Calculated properties

r²SCAN run on GdCuO2 (R-3m, no. 166), T/K = 600 finished: κ_lat = 7.3 W/(m K), isotopically pure lattice thermal conductivity = 7.4 W/(m K), lattice thermal conductivity at a crystallite size of 100 nm = 4.3 W/(m K), lattice component of thermal diffusivity = 3.0 mm²/s, C_V per unit volume = 2.45 MJ/(m³ K), heat-capacity-weighted anharmonic phonon linewidth as a percentage of frequency = 6.2
r2SCAN+rVV10 run on Mg2Ga2S5 (P-3m1, no. 164), T/K = 600 finished: lattice thermal conductivity κ_L in the a direction = 6.5 W/(m K), lattice thermal conductivity along [010] = 6.5 W/(m K)